With LAK on r²SCAN geometries, we obtain for an O atom (bonded to 1 In and 2 Ga; 2.96 Å from the defect) at interstitial H (charge -1; as a hydroxyl; nearest metals Ga at 2.3 Å, Ga at 2.8 Å, Ga at 2.8 Å, Ga at 2.8 Å and Ga at 3.2 Å) in a-InGaO (In:Ga = 1:5) (remark: such values missed their lab check; a learned potential made the glass; the structure isn't a minimum in HSE06; metals trap two of the electrons, and in HSE06 such forms are almost never as stable as charge +1) a C_Q (e²qQ/h) of ¹⁷O of 4.93 MHz.
With PBEsol on r²SCAN geometries, we obtain for dissolved Fe in Mo2C [Pbcn] (rich limits set by the pure elements or spontaneous vacancies, ignoring other compounds) (remark: not checked against measurements) an equilibrium Ea for interstitial diffusion from the ground-state site, Mo-rich of 3.51 eV and an equilibrium Ea for interstitial diffusion from the ground-state site, C-rich of 3.81 eV.
Calculations on Pt_Ga in gallium phosphide (in its lowest form at each charge) with HSE06 hybrid DFT (remark: the spin is unsure; not checked against measurements) yield a Fermi level above EV at which the stable charge state changes between 0 and -1, for a hydrostatic volume change of -1.5% of 0.901 eV, a Fermi level above EV at which the stable charge state changes between 0 and -1, for a hydrostatic volume change of +1.5% of 0.931 eV, a (0/-1) transition level above the valence band maximum under -2% biaxial (001) in-plane strain, for the lowest-energy orientation of 0.647 eV, a (0/-1) transition level above the valence band maximum under +2% biaxial (001) in-plane strain, for the lowest-energy orientation of 0.506 eV, a Fermi level above EV at which the stable charge state changes between 0 and -1, for the lowest-energy defect orientation at -1% strain under uniaxial stress along [110] of 0.807 eV and a Fermi level above EV at which the stable charge state changes between 0 and -1, for the lowest-energy defect orientation at +1% strain under uniaxial stress along [110] of 0.814 eV.
Calculations on Bi on Si's site next to interstitial Si in diamond cubic Si [Fd-3m] (net spin 0 μB at charge +1 and 1 μB at charge 0, in a metastable form at charge 0) with DD-r²SCAN (remark: such values missed their lab check) yield an E_rel (q = +1, from the q = 0 geometry) of 0.07 eV, a mean number of phonons emitted (Huang–Rhys factor) on relaxing in charge state +1 from the charge 0 geometry of 4.1, an effective harmonic phonon energy of the q = +1 potential energy curve in the +1/0 configuration coordinate diagram of 18 meV, an E_rel (q = 0, from the q = +1 geometry) of 0.07 eV, a mean number of phonons emitted (Huang–Rhys factor) on relaxing in charge state 0 from the charge +1 geometry of 3.9 and an effective harmonic phonon energy of the q = 0 potential energy curve in the +1/0 configuration coordinate diagram of 18 meV.